Calculated properties

## SrCaRh2O6 (C2/m)
DFT-PBEsol results
remark: doubtful
formation energy: -1.75 eV per atom

## Sr2As2O2Se3 (No. 12), same cell size and shape as Sr2Sb2O2Se3
hybrid DFT (HSE06) results
theoretical band-gap energy: 1.28 eV